Simulation summary

Within r2SCAN on r2SCAN+rVV10 geometries, a surface C atom (bonded to H and 3 Si; level with the adsorbate-free surface's top heavy atom) beside reacted EtSH (split into C2H5S (on Si) and H (on C)) on unterminated 4H-SiC(11-20) surface (surface coverage 0.93 nm⁻²) (remark: other products may be lower) is found to have a Bader charge of C (ground state) of -2.11 e and a Bader charge of C (with the core hole, counting its charge) of -2.05 e.

Within r2SCAN on r2SCAN+rVV10 geometries, a C atom (in C9H16HfN2; bonded to H, 2 C and Hf; one of 5 alike) of the adsorbed product of the step O-Hf(C5H5)(NMe2)2* + O → O-Hf(C5H5)(NMe2)(NMeCH2)* + OH (earlier: HfCp(NMe2)3 binds at O-H and loses NMe2 as HNMe2) on hydroxylated monoclinic HfO2(-111) surface (2.3 terminal OH/nm², 2.3 bridging OH/nm²) (surface coverage 0.76 nm⁻²) (remark: the product may have lower forms) is found to have a Bader charge of C (ground state) of -0.20 e, a Bader charge of C (with the core hole, counting its charge) of -1.29 e, an adsorbate's gain of Bader electrons with the core hole (which overstates the charge transfer) of 0.18 and a range of the initial-state C 1s shifts over the like atoms (highest less lowest) of 0.11 eV.

Within r2SCAN on r2SCAN+rVV10 geometries, a C atom (in C2H6N; bonded to 3 H and N; one of 2 alike) of the adsorbed product of the step SiMe3(NMe2) → SiMe3* + NMe2* on bare α-quartz SiO2(0001), closed by siloxane bridges (coverage 0.70 per nm²) (remark: the product may have lower forms) is found to have a Bader charge of C (ground state) of 0.39 e, a Bader charge of C (with the core hole, counting its charge) of -0.75 e, an adsorbate's gain of Bader electrons with the core hole (which overstates the charge transfer) of 0.13 and a range of the initial-state C 1s shifts over the like atoms (highest less lowest) of 0.07 eV.